Compound  System  Functional  Remark  Result
amorphous In2O3  In atom (bonded to 6 O at 2.06 to 2.28 Å), defect-free, quenched sample 7  r2SCAN with semicore states  such values missed their lab check, which had only other elements; a learned potential made the glass  ¹¹⁵In NMR quadrupolar coupling parameter C_Q -172 MHz
amorphous In-Zn oxide (In:Zn = 2:1)  In atom (bonded to 6 O; 2.71 Å from the defect) at interstitial H (charge +1; as a hydroxyl; nearest metals In at 2.6 Å, In at 2.7 Å, In at 2.7 Å, Zn at 2.8 Å and In at 2.9 Å)  LAK on r2SCAN geometries  such values missed their lab check, which had only other elements; a learned potential made the glass; includes a lasting rearrangement of the glass  ¹¹⁵In NMR quadrupolar coupling parameter C_Q 97 MHz
a-In-Ga-O (cation ratio In:Ga = 3:1)  In atom (bonded to 5 O; to 6 O without the defect; 2.82 Å from the defect) at interstitial H (charge -1; as a hydroxyl; nearest metals In at 2.4 Å, In at 2.6 Å, In at 2.8 Å, In at 2.8 Å and In at 3.5 Å)  LAK on r2SCAN geometries  such values missed their lab check, which had only other elements; a learned potential made the glass; it may ionize in a larger cell; metals trap two of the electrons, and in HSE06 such forms are almost never as stable as charge +1; includes a lasting rearrangement of the glass  ¹¹⁵In NMR quadrupolar coupling parameter C_Q 170 MHz
a-In-Zn-O (cation ratio In:Zn = 5:1)  In atom (bonded to 6 O at 2.09 to 2.45 Å), pristine, quenched model 6  LAK on r2SCAN geometries  such values missed their lab check, which had only other elements; a learned potential made the glass  ¹¹⁵In NMR quadrupolar coupling parameter C_Q 241 MHz
amorphous InGaZnO_x (In/Ga/Zn molar ratio 4/1/1)  In atom (bonded to 5 O; to 6 O without the defect; 2.52 Å from the defect) at an O vacancy holding one H (charge +1; as H on metal; the missing O was bonded to 2 In, 1 Ga and 1 Zn; nearest metals Ga at 1.6 Å, Zn at 2.1 Å, In at 2.4 Å, In at 2.5 Å and Ga at 3.2 Å)  HSE06 on r2SCAN geometries  such values missed their lab check, which had only other elements; a learned potential made the glass  ¹¹⁵In NMR quadrupolar coupling parameter C_Q -142 MHz
amorphous InGaZnO_x (In/Ga/Zn molar ratio 3/2/1)  In atom (bonded to 6 O; to 5 O without the defect; 2.99 Å from the defect) at an O vacancy (charge +2; the missing O was bonded to 4 In; nearest metals In at 2.2 Å, In at 2.4 Å, In at 2.5 Å, In at 2.5 Å and In at 3.0 Å)  LAK on r2SCAN geometries  such values missed their lab check, which had only other elements; a learned potential made the glass  ¹¹⁵In NMR quadrupolar coupling parameter C_Q 230 MHz
amorphous In-Ga-Zn oxide (In:Ga:Zn = 10:1:1)  In atom (neighbours O at 2.06, 2.08, 2.12, 2.15 and 2.49 Å; nearest metal In at 3.17 Å; 3.2 Å from the defect) at interstitial H (charge +1; as a hydroxyl; nearest metals In at 2.5 Å, In at 2.6 Å, In at 2.6 Å, In at 2.7 Å and In at 3.2 Å)  LAK on r2SCAN geometries  such values missed their lab check, which had only other elements; a learned potential made the glass  ¹¹⁵In NMR quadrupolar coupling parameter C_Q -238 MHz; electric field gradient asymmetry parameter 0.84
a-In-Ga-O (cation ratio In:Ga = 2:1)  In atom (bonded to 6 O; 3.01 Å from the defect) at interstitial H (charge +1; as a hydroxyl; nearest metals Ga at 2.3 Å, In at 2.4 Å, Ga at 2.6 Å, In at 3.0 Å and In at 3.4 Å)  HSE06 on r2SCAN geometries  such values missed their lab check, which had only other elements; a learned potential made the glass  ¹¹⁵In NMR quadrupolar coupling parameter C_Q -215 MHz